Within r²SCAN ΔSCF on HSE06+D3(BJ) geometries, an O atom (bonded to 1 O at 1.46 Å and 2 Hf at 2.25 to 2.26 Å; 0.0 Å from the defect's centre; 1.5 Å into the amorphous HfO2 from the interface) at an O dangling bond (backed by three Hf) (charge +1; 1.5 Å into the amorphous HfO2 from the interface) in a stack of amorphous HfO2/monolayer WS2 stack (remark: atoms' shifts narrowly missed their lab check; one small model of the interface; the defect has rebonded away from its first site) is found to have a ΔBE (O 1s, same atom, with defect minus without) of 1.21 eV.